* pristine W(110) against hydroxylated m-ZrO2(-111) carrying 4.5 μ-OH per nm², initial uptake of tetrakis(dimethylamido)hafnium after the inhibitor bis(dimethylamino)dimethylsilane (100 Pa; a full layer wherever it stays), precursor at 10 Pa: transition-state theory on rev-vdW-DF2//r2SCAN+rVV10 (no better than guessing on published processes) (remark: this method missed its lab check on sticking probabilities; first steps on ideal surfaces, not a film's selectivity; this approach missed its lab check on selectivity; uptake on W(110) may be too high; uptake on ZrO2 may be too low) log10 of the uptake rate on W(110) over that on ZrO2 (150 °C) 34.6